DFT results

ωB97X-D3(BJ) run on gaseous GaF3(SMe2), name: (dimethyl sulfide)trifluorogallium finished: shortest Ga-F distance (center to ligand) = 1.759 Å, longest Ga-F distance (center to ligand) = 1.773 Å, Ga-S distance = 2.375 Å, smallest F-Ga-F angle = 114 degrees, largest F-Ga-F angle = 120 degrees, smallest F-Ga-S angle = 99 degrees
ωB97X-D3(BJ) run on gaseous GaF3(SMe2)⁺, doublet, in loosely held pieces, cation of: (dimethyl sulfide)trifluorogallium finished: shortest Ga-F distance = 1.714 Å, Ga-S distance = 4.405 Å